DFT results

compound	system	functional	remark	adsorption energy, defined as E(adsorbate/surface) − E(surface) − E(free adsorbate) [eV]
amorphous HfO2 bearing 6.7 OH per nm², with adsorbed NH3	coverage 0.84 per nm², intact	ωB97M-V//r2SCAN+rVV10	not checked against measurements; one small patch, and a learned potential made the glass	-1.07